First-principles data

Crystal; Symmetry; System; Theory; Remark; Result
CaInCl3; Cmcm, No. 63; point defect Hg_In, 1 out of 6; LDA; -; "computed largest Eg near the Fermi energy 2.631 eV; computed energy of the lowest unoccupied state relative to the highest occupied state 0.143 eV"
Co13Ni3; Amm2, No. 38; point defect Vac_Ni (q = 0) (next to 9 Co and 3 Ni), simulation box of 32 atoms; vdW-DF2; -; "electronic density of states near the Fermi level (within about 0.4 eV) 1.116 states/eV per atom; spin polarization around the Fermi energy -53.62 %; M_tot per cell 44.03 μB; maximum site-projected spin moment 1.638 μB"
Ta10Nb; -; (001)-oriented slab, roughly 7 Å in thickness, corresponding to a {510} face of the cubic parent; r²SCAN; -; electronic density of states near the Fermi level (within about 0.2 eV) 0.922 states/eV per atom
Ca2RhNi3Sb4; P-4m2, No. 115; -; r2SCAN+rVV10; -; electronic density of states near the Fermi level (within about 0.4 eV) 0.570 states/eV per atom
ZnIn2SSe3; P1; neutral S vacancy, 35-atom cell, from the pure elements; PET-OMat-S (machine-learned potential); -; formation enthalpy 1.87 eV
ordered GaSe0.5S0.5; -; point defect I_Se in a sheet, 1 out of 8; PBEsol; doubtful; electron affinity χ 4.22 eV
(010)-oriented La3Pt3P2 surface; Cmcm, No. 63; 11.0-Å-thick slab; r²SCAN; -; "average nearest-neighbor distance ⟨dNN⟩ 2.632 Å; distance between the top and bottom atomic planes of the slab 8.929 Å; shortest interatomic distance 2.242 Å"
Ni8N; Fm-3m, No. 225; point defect Co_Ni (13-fold site), 1 out of 32; r²SCAN; -; "electronic density of states near the Fermi level (within about 0.4 eV) 1.168 states/eV per atom; spin polarization around the Fermi energy -55.10 %; M_tot per cell 15.71 μB; maximum site-projected spin moment 1.874 μB"
Mg2Ru2Sn; -; (100)-oriented slab, film thickness ~10 Å, plane indexed on the ordered lattice, Cd replacing the outermost Mg atoms; HISS; doubtful: the cells may be in different spin or electronic states, so their differences needn't come from the stated change; work function Φ 3.89 eV
(010)-oriented anticotunnite Li2O surface; -; 6.2-Å-thick slab; HSE06; -; IP 4.73 eV
CdHgSSe; Cm; -; PBEsol; -; "cell length a 27.72 Å; b-axis length 4.229 Å; c 7.317 Å"
(100)-oriented AlB2P2As surface; C2, No. 5; 5.1-Å-thick slab; HSE12s+SOC; -; computed min. direct gap 0.705 eV
Co4PtNi4; I4/mmm, No. 139; point defect Vac_Co (q = 0), simulation box of 27 atoms; r²SCAN; -; "electronic density of states near the Fermi level (within about 0.4 eV) 0.886 states/eV per atom; spin polarization around the Fermi energy -67.22 %; M_tot per cell 30.98 μB; maximum site-projected spin moment 2.091 μB"
Ba2LaTaO6; R-3, No. 148; point defect Pd_Ta, 1 out of 4; optB86b-vdW; -; "computed largest Eg near the Fermi energy 2.155 eV; computed energy of the lowest unoccupied state relative to the highest occupied state 0.000 eV"
(0001)-oriented TaCo3 surface; P6_3/mmc, No. 194; 10.3-Å-thick slab; PBEsol; -; work function Φ 5.01 eV
BaLaAu4; P6/mmm; (11-20) surface, 7.1 Å film; r2SCAN+SOC; doubtful; electronic density of states near the Fermi level (within about 0.2 eV) 0.525 states/eV per atom
Y2PtZn3; Pmm2, No. 25; -; HSE06; -; electronic density of states near the Fermi level (within about 0.4 eV) 0.517 states/eV per atom
Ga3Al4BN8; Cm, No. 8; point defect Vac_Al (q = 0) (site 2 of 3), simulation box of 32 atoms; r²SCAN; doubtful: the run may have ended in a false, metastable or unconverged electronic or spin state; maximum host-atom displacement 0.294 Å
stannite Cu2HgSnSe4; -; point defect Pt_Sn, 1 out of 4; r²SCAN; doubtful: two programs disagree under PBEsol; c 11.35 Å
FeCo2Ga; Fm-3m; -; LDA; -; "electronic density of states near the Fermi level (within about 0.4 eV) 0.711 states/eV per atom; spin polarization around the Fermi energy -34.51 %; maximum site-projected spin moment 2.665 μB"
TiNiAl6; C2/m; (010) surface, 3.9 Å film; LDA; doubtful: it includes the strain energy of another functional's geometry; surface energy per unit area 1.69 J m⁻²
GdBiO3; Cm, No. 8; -; PBEsol+SOC; -; "maximum site-projected spin moment 6.735 μB; highest atom-resolved orbital moment mL in absolute value 0.017 μB"
PtTe; P42/mmc; (101) surface, 10.2 Å film; HISS+SOC; doubtful: it includes the strain energy of another functional's geometry; surface energy per unit area 0.68 J m⁻²
CsRbHOCl; Cm, No. 8; -; HSE06; -; formation energy from the elements -1.60 eV per atom